At the r²SCAN level, BaAgO$_{2}$ (P4$_{2}$/mmc) (spin-paired calculation) shows a formation energy per atom of -1.57 eV atom⁻¹.